With binary-encounter-Bethe (BEB) theory on Hartree-Fock orbitals with an ωB97M-V threshold, we obtain for gaseous HfMe4 (name: tetramethylhafnium) (remark: not checked against measurements; Hartree-Fock's electronic state may differ from DFT's) a total electron-impact ionization cross section at 10 eV of 0.201 Å², a total electron-impact ionization cross section at 12 eV of 1.14 Å², a total electron-impact ionization cross section at 15 eV of 2.94 Å², a total electron-impact ionization cross section at 20 eV of 7.23 Å², a total electron-impact ionization cross section at 30 eV of 12.7 Å² and a total electron-impact ionization cross section at 50 eV of 16.7 Å².
With binary-encounter-Bethe (BEB) theory on Hartree-Fock orbitals with an ωB97M-V threshold, we obtain for gaseous TiCl3(NHMe) (name: trichloro(methylamido)titanium) (remark: not checked against measurements; Hartree-Fock's electronic state may differ from DFT's) a total electron-impact ionization cross section at 10 eV of 0.0134 Å², a total electron-impact ionization cross section at 12 eV of 0.258 Å², a total electron-impact ionization cross section at 15 eV of 1.67 Å², a total electron-impact ionization cross section at 20 eV of 5.63 Å², a total electron-impact ionization cross section at 30 eV of 11.1 Å² and a total electron-impact ionization cross section at 50 eV of 15.7 Å².
With binary-encounter-Bethe (BEB) theory on Hartree-Fock orbitals with an ωB97M-V threshold, we obtain for gaseous MoOFCl (name: chlorofluorooxomolybdenum) (remark: not checked against measurements; Hartree-Fock's electronic state may differ from DFT's) a total electron-impact ionization cross section at 10 eV of 0.00730 Å², a total electron-impact ionization cross section at 12 eV of 0.120 Å², a total electron-impact ionization cross section at 15 eV of 0.691 Å², a total electron-impact ionization cross section at 20 eV of 2.43 Å², a total electron-impact ionization cross section at 30 eV of 5.26 Å² and a total electron-impact ionization cross section at 50 eV of 7.85 Å².
With binary-encounter-Bethe (BEB) theory on Hartree-Fock orbitals with an ωB97M-V threshold, we obtain for gaseous TeH(SH) (name: hydrido(sulfanyl)tellurium) (remark: not checked against measurements) a total electron-impact ionization cross section at 10 eV of 0.322 Å², a total electron-impact ionization cross section at 12 eV of 1.21 Å², a total electron-impact ionization cross section at 15 eV of 2.87 Å², a total electron-impact ionization cross section at 20 eV of 5.34 Å², a total electron-impact ionization cross section at 30 eV of 8.10 Å² and a total electron-impact ionization cross section at 50 eV of 9.67 Å².
With binary-encounter-Bethe (BEB) theory on Hartree-Fock orbitals with an ωB97M-V threshold, we obtain for gaseous MoF3(NH2) (name: amidotrifluoromolybdenum) (remark: not checked against measurements; Hartree-Fock's electronic state may differ from DFT's) a total electron-impact ionization cross section at 10 eV of 0.0674 Å², a total electron-impact ionization cross section at 12 eV of 0.185 Å², a total electron-impact ionization cross section at 15 eV of 0.514 Å², a total electron-impact ionization cross section at 20 eV of 1.60 Å², a total electron-impact ionization cross section at 30 eV of 4.37 Å² and a total electron-impact ionization cross section at 50 eV of 7.23 Å².
Calculations on gaseous Ga(O)H (name: hydridooxogallium) with binary-encounter-Bethe (BEB) theory on Hartree-Fock orbitals with an ωB97M-V threshold (remark: not checked against measurements) yield a total electron-impact ionization cross section at 10 eV of 0.00693 Å², a total electron-impact ionization cross section at 12 eV of 0.385 Å², a total electron-impact ionization cross section at 15 eV of 1.09 Å², a total electron-impact ionization cross section at 20 eV of 2.23 Å², a total electron-impact ionization cross section at 30 eV of 3.71 Å² and a total electron-impact ionization cross section at 50 eV of 4.99 Å².
Calculations on gaseous Sn(OtBu)4 (name: tetrakis(tert-butoxo)tin) with binary-encounter-Bethe (BEB) theory on Hartree-Fock orbitals with an ωB97M-V threshold (remark: not checked against measurements) yield a total electron-impact ionization cross section at 10 eV of 0.189 Å², a total electron-impact ionization cross section at 12 eV of 0.924 Å², a total electron-impact ionization cross section at 15 eV of 4.03 Å², a total electron-impact ionization cross section at 20 eV of 14.5 Å², a total electron-impact ionization cross section at 30 eV of 31.3 Å² and a total electron-impact ionization cross section at 50 eV of 46.2 Å².
Calculations on gaseous BH2(NMe2) (name: (dimethylamino)borane) with binary-encounter-Bethe (BEB) theory on Hartree-Fock orbitals with an ωB97M-V threshold (remark: not checked against measurements) yield a total electron-impact ionization cross section at 10 eV of 0.0481 Å², a total electron-impact ionization cross section at 12 eV of 0.317 Å², a total electron-impact ionization cross section at 15 eV of 1.02 Å², a total electron-impact ionization cross section at 20 eV of 3.13 Å², a total electron-impact ionization cross section at 30 eV of 6.50 Å² and a total electron-impact ionization cross section at 50 eV of 9.35 Å².
Calculations on gaseous SnCl3(OPh) (name: trichloro(phenoxo)tin) with binary-encounter-Bethe (BEB) theory on Hartree-Fock orbitals with an ωB97M-V threshold (remark: not checked against measurements) yield a total electron-impact ionization cross section at 10 eV of 0.291 Å², a total electron-impact ionization cross section at 12 eV of 0.981 Å², a total electron-impact ionization cross section at 15 eV of 2.91 Å², a total electron-impact ionization cross section at 20 eV of 8.26 Å², a total electron-impact ionization cross section at 30 eV of 16.2 Å² and a total electron-impact ionization cross section at 50 eV of 23.1 Å².
Calculations on gaseous CFI (name: fluoroiodomethylene) with binary-encounter-Bethe (BEB) theory on Hartree-Fock orbitals with an ωB97M-V threshold (remark: not checked against measurements) yield a total electron-impact ionization cross section at 10 eV of 0.0306 Å², a total electron-impact ionization cross section at 12 eV of 0.640 Å², a total electron-impact ionization cross section at 15 eV of 1.90 Å², a total electron-impact ionization cross section at 20 eV of 3.53 Å², a total electron-impact ionization cross section at 30 eV of 5.67 Å² and a total electron-impact ionization cross section at 50 eV of 7.28 Å².
Calculations on gaseous Zn(OSiMe3)2 (name: bis(trimethylsiloxo)zinc) with binary-encounter-Bethe (BEB) theory on Hartree-Fock orbitals with an ωB97M-V threshold (remark: not checked against measurements) yield a total electron-impact ionization cross section at 10 eV of 0.0234 Å², a total electron-impact ionization cross section at 12 eV of 0.471 Å², a total electron-impact ionization cross section at 15 eV of 2.24 Å², a total electron-impact ionization cross section at 20 eV of 8.51 Å², a total electron-impact ionization cross section at 30 eV of 17.7 Å² and a total electron-impact ionization cross section at 50 eV of 25.7 Å².
Calculations on gaseous Sn(SH)3 (name: tris(sulfanyl)tin) with binary-encounter-Bethe (BEB) theory on Hartree-Fock orbitals with an ωB97M-V threshold (remark: not checked against measurements) yield a total electron-impact ionization cross section at 10 eV of 0.310 Å², a total electron-impact ionization cross section at 12 eV of 1.34 Å², a total electron-impact ionization cross section at 15 eV of 3.80 Å², a total electron-impact ionization cross section at 20 eV of 7.88 Å², a total electron-impact ionization cross section at 30 eV of 12.6 Å² and a total electron-impact ionization cross section at 50 eV of 15.6 Å².
With binary-encounter-Bethe (BEB) theory on Hartree-Fock orbitals with an ωB97M-V threshold, we obtain for gaseous AsMe2(NHMe) (name: dimethyl(methylamino)arsine) (remark: not checked against measurements) a total electron-impact ionization cross section at 10 eV of 0.366 Å², a total electron-impact ionization cross section at 12 eV of 1.09 Å², a total electron-impact ionization cross section at 15 eV of 2.45 Å², a total electron-impact ionization cross section at 20 eV of 5.75 Å², a total electron-impact ionization cross section at 30 eV of 10.5 Å² and a total electron-impact ionization cross section at 50 eV of 14.3 Å².
Calculations on gaseous SOCl (name: chlorooxosulfur) with binary-encounter-Bethe (BEB) theory on Hartree-Fock orbitals with an ωB97M-V threshold (remark: not checked against measurements) yield a total electron-impact ionization cross section at 10 eV of 0.0181 Å², a total electron-impact ionization cross section at 12 eV of 0.158 Å², a total electron-impact ionization cross section at 15 eV of 0.701 Å², a total electron-impact ionization cross section at 20 eV of 2.15 Å², a total electron-impact ionization cross section at 30 eV of 4.44 Å² and a total electron-impact ionization cross section at 50 eV of 6.49 Å².
With binary-encounter-Bethe (BEB) theory on Hartree-Fock orbitals with an ωB97M-V threshold, we obtain for gaseous Pd(allyl)(OH) (name: (allyl)(hydroxo)palladium) (remark: not checked against measurements; Hartree-Fock's electronic state may differ from DFT's) a total electron-impact ionization cross section at 10 eV of 0.212 Å², a total electron-impact ionization cross section at 12 eV of 0.662 Å², a total electron-impact ionization cross section at 15 eV of 1.95 Å², a total electron-impact ionization cross section at 20 eV of 4.67 Å², a total electron-impact ionization cross section at 30 eV of 8.92 Å² and a total electron-impact ionization cross section at 50 eV of 12.8 Å².
Calculations on gaseous GeFI2 (name: fluorodiiodogermyl radical) with binary-encounter-Bethe (BEB) theory on Hartree-Fock orbitals with an ωB97M-V threshold (remark: not checked against measurements) yield a total electron-impact ionization cross section at 10 eV of 0.135 Å², a total electron-impact ionization cross section at 12 eV of 1.08 Å², a total electron-impact ionization cross section at 15 eV of 3.53 Å², a total electron-impact ionization cross section at 20 eV of 6.88 Å², a total electron-impact ionization cross section at 30 eV of 10.9 Å² and a total electron-impact ionization cross section at 50 eV of 13.4 Å².
Calculations on gaseous WOI (name: iodooxotungsten) with binary-encounter-Bethe (BEB) theory on Hartree-Fock orbitals with an ωB97M-V threshold (remark: not checked against measurements; Hartree-Fock's electronic state may differ from DFT's) yield a total electron-impact ionization cross section at 10 eV of 0.140 Å², a total electron-impact ionization cross section at 12 eV of 0.809 Å², a total electron-impact ionization cross section at 15 eV of 2.55 Å², a total electron-impact ionization cross section at 20 eV of 5.22 Å², a total electron-impact ionization cross section at 30 eV of 8.37 Å² and a total electron-impact ionization cross section at 50 eV of 10.5 Å².
Calculations on gaseous LaH(NHMe)2 (name: hydridobis(methylamido)lanthanum) with binary-encounter-Bethe (BEB) theory on Hartree-Fock orbitals with an ωB97M-V threshold (remark: not checked against measurements; Hartree-Fock's electronic state may differ from DFT's) yield a total electron-impact ionization cross section at 10 eV of 0.919 Å², a total electron-impact ionization cross section at 12 eV of 2.21 Å², a total electron-impact ionization cross section at 15 eV of 4.25 Å², a total electron-impact ionization cross section at 20 eV of 7.82 Å², a total electron-impact ionization cross section at 30 eV of 12.5 Å² and a total electron-impact ionization cross section at 50 eV of 16.3 Å².
With binary-encounter-Bethe (BEB) theory on Hartree-Fock orbitals with an ωB97M-V threshold, we obtain for gaseous SnCl(OH)2 (name: chlorodihydroxotin) (remark: not checked against measurements) a total electron-impact ionization cross section at 10 eV of 0.0629 Å², a total electron-impact ionization cross section at 12 eV of 0.244 Å², a total electron-impact ionization cross section at 15 eV of 1.06 Å², a total electron-impact ionization cross section at 20 eV of 3.19 Å², a total electron-impact ionization cross section at 30 eV of 6.32 Å² and a total electron-impact ionization cross section at 50 eV of 9.00 Å².
With binary-encounter-Bethe (BEB) theory on Hartree-Fock orbitals with an ωB97M-V threshold, we obtain for gaseous WCl5(NEtMe) (name: pentachloro(ethylmethylamido)tungsten) (remark: not checked against measurements; Hartree-Fock's electronic state may differ from DFT's) a total electron-impact ionization cross section at 10 eV of 0.0523 Å², a total electron-impact ionization cross section at 12 eV of 0.418 Å², a total electron-impact ionization cross section at 15 eV of 2.87 Å², a total electron-impact ionization cross section at 20 eV of 9.32 Å², a total electron-impact ionization cross section at 30 eV of 18.7 Å² and a total electron-impact ionization cross section at 50 eV of 26.7 Å².
Calculations on gaseous SiH2(NMe2)2 (name: bis(dimethylamino)silane) with binary-encounter-Bethe (BEB) theory on Hartree-Fock orbitals with an ωB97M-V threshold (remark: not checked against measurements) yield a total electron-impact ionization cross section at 10 eV of 0.355 Å², a total electron-impact ionization cross section at 12 eV of 0.964 Å², a total electron-impact ionization cross section at 15 eV of 2.40 Å², a total electron-impact ionization cross section at 20 eV of 6.41 Å², a total electron-impact ionization cross section at 30 eV of 12.7 Å² and a total electron-impact ionization cross section at 50 eV of 17.9 Å².
Calculations on gaseous SnMe4 (name: tetramethyltin) with binary-encounter-Bethe (BEB) theory on Hartree-Fock orbitals with an ωB97M-V threshold (remark: not checked against measurements) yield a total electron-impact ionization cross section at 10 eV of 0.160 Å², a total electron-impact ionization cross section at 12 eV of 1.16 Å², a total electron-impact ionization cross section at 15 eV of 2.62 Å², a total electron-impact ionization cross section at 20 eV of 6.69 Å², a total electron-impact ionization cross section at 30 eV of 12.0 Å² and a total electron-impact ionization cross section at 50 eV of 16.0 Å².
With binary-encounter-Bethe (BEB) theory on Hartree-Fock orbitals with an ωB97M-V threshold, we obtain for gaseous SiCl2(OMe) (name: dichloro(methoxo)silicon) (remark: not checked against measurements) a total electron-impact ionization cross section at 10 eV of 0.173 Å², a total electron-impact ionization cross section at 12 eV of 0.398 Å², a total electron-impact ionization cross section at 15 eV of 1.41 Å², a total electron-impact ionization cross section at 20 eV of 4.18 Å², a total electron-impact ionization cross section at 30 eV of 8.35 Å² and a total electron-impact ionization cross section at 50 eV of 11.9 Å².
With binary-encounter-Bethe (BEB) theory on Hartree-Fock orbitals with an ωB97M-V threshold, we obtain for gaseous ZrS2 (name: zirconium disulfide) (remark: not checked against measurements; Hartree-Fock's electronic state may differ from DFT's) a total electron-impact ionization cross section at 10 eV of 0.551 Å², a total electron-impact ionization cross section at 12 eV of 2.50 Å², a total electron-impact ionization cross section at 15 eV of 5.39 Å², a total electron-impact ionization cross section at 20 eV of 8.74 Å², a total electron-impact ionization cross section at 30 eV of 12.2 Å² and a total electron-impact ionization cross section at 50 eV of 14.0 Å².
With binary-encounter-Bethe (BEB) theory on Hartree-Fock orbitals with an ωB97M-V threshold, we obtain for gaseous IrMeF2 (name: difluoro(methyl)iridium) (remark: not checked against measurements; Hartree-Fock's electronic state may differ from DFT's) a total electron-impact ionization cross section at 10 eV of 0.00360 Å², a total electron-impact ionization cross section at 12 eV of 0.123 Å², a total electron-impact ionization cross section at 15 eV of 0.623 Å², a total electron-impact ionization cross section at 20 eV of 2.20 Å², a total electron-impact ionization cross section at 30 eV of 5.24 Å² and a total electron-impact ionization cross section at 50 eV of 8.14 Å².
With binary-encounter-Bethe (BEB) theory on Hartree-Fock orbitals with an ωB97M-V threshold, we obtain for gaseous MgEt2 (name: diethylmagnesium) (remark: not checked against measurements) a total electron-impact ionization cross section at 10 eV of 0.478 Å², a total electron-impact ionization cross section at 12 eV of 1.26 Å², a total electron-impact ionization cross section at 15 eV of 2.95 Å², a total electron-impact ionization cross section at 20 eV of 6.52 Å², a total electron-impact ionization cross section at 30 eV of 11.2 Å² and a total electron-impact ionization cross section at 50 eV of 14.6 Å².
Calculations on gaseous SeH(NCO) (name: hydrido(isocyanato)selenium) with binary-encounter-Bethe (BEB) theory on Hartree-Fock orbitals with an ωB97M-V threshold (remark: not checked against measurements) yield a total electron-impact ionization cross section at 10 eV of 0.125 Å², a total electron-impact ionization cross section at 12 eV of 0.490 Å², a total electron-impact ionization cross section at 15 eV of 1.26 Å², a total electron-impact ionization cross section at 20 eV of 2.80 Å², a total electron-impact ionization cross section at 30 eV of 5.34 Å² and a total electron-impact ionization cross section at 50 eV of 7.54 Å².
Calculations on gaseous pyridine with binary-encounter-Bethe (BEB) theory on Hartree-Fock orbitals with an ωB97M-V threshold (remark: not checked against measurements) yield a total electron-impact ionization cross section at 10 eV of 0.0492 Å², a total electron-impact ionization cross section at 12 eV of 0.593 Å², a total electron-impact ionization cross section at 15 eV of 1.65 Å², a total electron-impact ionization cross section at 20 eV of 3.90 Å², a total electron-impact ionization cross section at 30 eV of 7.57 Å² and a total electron-impact ionization cross section at 50 eV of 10.9 Å².
With binary-encounter-Bethe (BEB) theory on Hartree-Fock orbitals with an ωB97M-V threshold, we obtain for gaseous Al(NMe2) (name: (dimethylamido)aluminium) (remark: not checked against measurements) a total electron-impact ionization cross section at 10 eV of 0.687 Å², a total electron-impact ionization cross section at 12 eV of 1.62 Å², a total electron-impact ionization cross section at 15 eV of 2.92 Å², a total electron-impact ionization cross section at 20 eV of 5.35 Å², a total electron-impact ionization cross section at 30 eV of 8.62 Å² and a total electron-impact ionization cross section at 50 eV of 11.0 Å².
With binary-encounter-Bethe (BEB) theory on Hartree-Fock orbitals with an ωB97M-V threshold, we obtain for gaseous FeI2(CO)4 (name: tetracarbonyldiiodoiron) (remark: not checked against measurements; Hartree-Fock's electronic state may differ from DFT's) a total electron-impact ionization cross section at 10 eV of 0.774 Å², a total electron-impact ionization cross section at 12 eV of 2.81 Å², a total electron-impact ionization cross section at 15 eV of 5.81 Å², a total electron-impact ionization cross section at 20 eV of 9.65 Å², a total electron-impact ionization cross section at 30 eV of 16.0 Å² and a total electron-impact ionization cross section at 50 eV of 21.2 Å².
With binary-encounter-Bethe (BEB) theory on Hartree-Fock orbitals with an ωB97M-V threshold, we obtain for gaseous Ta(CH2Ph)Cl4 (name: (benzyl)tetrachlorotantalum) (remark: not checked against measurements; Hartree-Fock's electronic state may differ from DFT's) a total electron-impact ionization cross section at 10 eV of 0.226 Å², a total electron-impact ionization cross section at 12 eV of 0.940 Å², a total electron-impact ionization cross section at 15 eV of 3.73 Å², a total electron-impact ionization cross section at 20 eV of 10.5 Å², a total electron-impact ionization cross section at 30 eV of 20.2 Å² and a total electron-impact ionization cross section at 50 eV of 28.3 Å².
Calculations on gaseous TeO(OH) (name: hydroxooxotellurium) with binary-encounter-Bethe (BEB) theory on Hartree-Fock orbitals with an ωB97M-V threshold (remark: not checked against measurements) yield a total electron-impact ionization cross section at 10 eV of 0.109 Å², a total electron-impact ionization cross section at 12 eV of 0.397 Å², a total electron-impact ionization cross section at 15 eV of 1.03 Å², a total electron-impact ionization cross section at 20 eV of 2.50 Å², a total electron-impact ionization cross section at 30 eV of 4.71 Å² and a total electron-impact ionization cross section at 50 eV of 6.62 Å².